Simulation summary

When Ni₃La₄CO₇ (space group Cmme) (closely spaced dopants) is calculated with DFT (r2SCAN), the shortest C–C distance is 2.795 Å.